DFT results

formula	space group	case	theory	remark	result
Mo7TiN8	P3m1	neutral antisite titanium on the molybdenum sublattice (site 1 of 3), 32-atom supercell, elemental reference states	DFT (PBE)	-	defect formation enthalpy ΔHf -2.33 eV
C49 titanium disilicide(001) surface	-	8.9 Å thick film	DFT (PBEsol)	-	density of electronic states g(E) within roughly 0.2 eV on either side of the Fermi level 0.367 states/eV per atom
Au2O	Pn-3m	neutral Au vacancy, 24-atom cell, Au-rich	DFT-LDA	doubtful: it includes the strain energy of another functional's geometry	defect formation enthalpy ΔHf 0.08 eV
yttrium monochloride	R-3m	2D slab, 1L	r2SCAN+rVV10	-	density of electronic states g(E) within roughly 0.2 eV on either side of the Fermi level 1.801 states/eV per atom
NbWSe3Te	P3m1	neutral Cu interstitial, 24-atom cell	r2SCAN meta-GGA	-	density of electronic states g(E) within roughly 0.4 eV on either side of the Fermi level 0.351 states/eV per atom
GaIn2P2As(010) surface	Imm2	6.1 Å thick film	HSE06@PBE	-	ionisation energy 5.24 eV
PbYPSe	P4/mmm	-	PET-OMAD-S (machine-learned potential)	-	formation enthalpy -1.00 eV/atom
AgFeMo2O8	P2	-	r2SCAN meta-GGA	not the ground state	largest single-site spin moment (m_max) 3.786 μB
TiTa2C3(001) surface	Immm	18.8 Å thick film	DFT (PBEsol)	-	density of electronic states g(E) within roughly 0.2 eV on either side of the Fermi level 0.318 states/eV per atom
Ga3PAs2(11-20) surface	P3m1	5.9 Å thick film	DFT (PBEsol)	-	mean nearest-neighbour distance 2.391 angstrom; slab thickness between the outermost nuclei 4.515 angstrom; shortest nearest-neighbor distance 2.322 angstrom
Rb2S3	Cmc21	-	DFT (PBE)	-	formation enthalpy -0.81 eV/atom
WHfN2	P-6m2	-	DFT (PBEsol)	-	density of electronic states g(E) within roughly 0.4 eV on either side of the Fermi level 0.322 states/eV per atom
SrBaSi4	P-3m1	nickel substituting for silicon (site 1 of 2), substitution level 1/16	DFT (PBE)	-	lattice parameter a 4.061 angstrom; c-axis length 10.10 angstrom; average of the 3 shortest interatomic distances from the doping site 2.207 angstrom; relative variation of the volume per atom -2.021 %
C	Ia-3	Ga substituting for C, 1 in 32	DFT (PBE)	-	total magnetic moment per cell 0.980 μB; largest single-site spin moment (m_max) 0.329 μB
tetragonal barium peroxide	-	-	r2SCAN meta-GGA	-	calculated largest eigenvalue gap in the neighborhood of the Fermi level 2.743 eV; calculated HOMO-LUMO energy gap ΔEHL 2.743 eV
CuPt-ordered AlGaAs2	R3m	magnesium substituting for aluminum, substitution level 1/7	r2SCAN meta-GGA	doubtful: it includes the strain energy of another functional's geometry	ΔE_sub 0.95 eV
Pb2Pd	I4/mcm	-	DFT (PBE)	-	density of electronic states g(E) within roughly 0.2 eV on either side of the Fermi level 0.488 states/eV per atom
TiNi4SiO8	F-43m	-	optB86b-vdW+U	-	largest single-site spin moment (m_max) 1.784 μB
CuNaSe(100) surface	P4/nmm	4.0 Å thick film	DFT (PBEsol)	-	ionisation energy 2.73 eV
ruthenium(10-10) surface	-	9.3 Å thick film	DFT (PBE)	-	E_surf 3.01 J/m2
Bi2Mg2Sr(11-20) surface	P-3m1	9.6 Å thick film	HSE06 hybrid DFT	-	calculated band gap 1.17 eV
Al3Co3Ti2	R3m	-	EAM (force field)	-	lowest zone-center optical phonon frequency (negative if imaginary) 48.66 cm^-1
Mg4SeSTe2	Pm	-	rSCAN	-	volume per atom 28.6 Å³ per atom
ZrTe2	P-3m1	-	DFT-LDA	-	density of electronic states g(E) within roughly 0.2 eV on either side of the Fermi level 0.345 states/eV per atom; average electron speed at the Fermi level 5.348 10⁵ m/s
SnMg2Li	Cm	-	DFT-LDA	-	density of electronic states g(E) within roughly 0.2 eV on either side of the Fermi level 0.331 states/eV per atom; average electron speed at the Fermi level 8.956 10⁵ m/s
SnSi3C2Ge2	P3m1	gallium substituting for tin, substitution level 1/4	DFT (PBEsol)	-	ΔE_sub -0.95 eV
PbSbAsO6(11-20) surface	P312	10.4 Å thick film	r2SCAN meta-GGA	doubtful: it includes the strain energy of another functional's geometry	E_surf 0.94 J/m2
zinc-blende SiGe	F-43m	(110) surface, 7.9 Å film, hydrogen-capped	HSEsol	-	E_vac − E_CBM 3.20 eV
L1₂-ordered Pt3Ag	-	-	WC	-	density of electronic states g(E) within roughly 0.2 eV on either side of the Fermi level 0.906 states/eV per atom; average electron speed at the Fermi level 4.334 10⁵ m/s
Au10SrRb	P6/mmm	-	rev-vdW-DF2	doubtful: it includes the strain energy of another functional's geometry	formation enthalpy -0.30 eV/atom
In2Sb2Te5Se	-	2D slab	r2SCAN meta-GGA	doubtful: it includes the strain energy of another functional's geometry	formation enthalpy -0.25 eV/atom
ZnMg3F8	Immm	-	SevenNet-l3i5+D3(BJ) (machine-learned potential)	-	formation enthalpy -3.30 eV/atom